- nitrosyl chloride (space group Pnma): r²SCANh calculated band-gap energy 2.54 eV